DFT results

## pristine (111) facet of Al, ordered monolayer of the sulfonic acid C12H26O3S (R-SO3H → RSO3* + ½ H2, R = dodecyl), 4.84 molecules/nm², 1 per cell
r2SCAN+rVV10 on rev-vdW-DF2 geometries results
remark: not checked against measurements
work function of the uncoated surface: 4.21 eV